Simulation summary

crystal, system, method, remark, valence band edge spin splitting (minority minus majority) [eV]
2H-phase MoTe₂ (P63/mmc) with 12.5% substitution of Ta for Mo (dopant density 1.6×10²¹ cm⁻³), "layered bulk, neutral dopants in a periodic supercell, undoped r2SCAN+rVV10 lattice parameters, without SOC", TASK on r²SCAN+rVV10 geometries, not checked against measurements, 0.066